First-principles data

Calculations on In3Sn [Pmmn] with r2SCAN (remark: doubtful) yield a DOS near EF (about ±0.2 eV) of 0.448 states/eV per atom.